Simulation summary

[r²SCAN+rVV10] BN [F4̄3m], B-site Si (Si_B), 1 out of 27 (remark: doubtful): net spin magnetisation per cell = 0.332 μ_B, largest atomic spin magnetic moment = 0.006 μ_B
[HSE03] Mo₄SSe₇ [Pm], Se-site Sb (Sb_Se) (site 5 of 7), 1 out of 14 (remark: doubtful): net spin magnetisation per cell = 0.496 μ_B, largest atomic spin magnetic moment = 0.101 μ_B
[PBEsol] MgZn3O4 [Pmm2], N substituting for O (next to 2 Mg and 2 Zn), 25% N (remark: doubtful: the moment doesn't fit the electron count, so bands are partly filled on this k-mesh): net spin magnetisation per cell = 0.648 μ_B, largest atomic spin magnetic moment = 0.291 μ_B
[r²SCAN] SiO₂ [P6₃22], neutral Li interstitial (Liᵢ), 36-atom supercell (remark: doubtful): net spin magnetisation per cell = 0.333 μ_B, largest atomic spin magnetic moment = 0.018 μ_B